DFT results

crystal	system	theory	remark	initial-state ΔBE(In 1s) vs. the In mean in the defect-free film [eV]	defect-induced initial-state shift in the In 1s binding energy of the same atom [eV]
In-Zn-O in the amorphous phase (In:Zn at. ratio 1:1)	In atom (bonded to 6 O; 2.66 Å from the defect) at interstitial H (charge +1; as a hydroxyl; nearest metals In at 2.6 Å, Zn at 2.6 Å, In at 2.6 Å, In at 2.7 Å and In at 3.2 Å)	r2SCAN meta-GGA	not checked against measurements; a learned potential made the glass; without the cell's charged background, about 0.2 eV higher per unit of positive charge; with the core hole its sign may differ	-0.10	0.03
amorphous form of In<sub>2</sub>O<sub>3</sub>	In atom (bonded to 5 O; 3.52 Å from the defect) at interstitial H (charge -1; as a hydroxyl; nearest metals In at 2.5 Å, In at 2.7 Å, In at 2.9 Å, In at 2.9 Å and In at 3.1 Å)	r2SCAN meta-GGA	not checked against measurements; a learned potential made the glass; the structure isn't a minimum in HSE06; it may ionize in a larger cell; metals trap two of the electrons, and in HSE06 such forms are almost never as stable as charge +1; without the cell's charged background, about 0.2 eV higher per unit of positive charge; with the core hole its sign may differ	-0.31	-0.23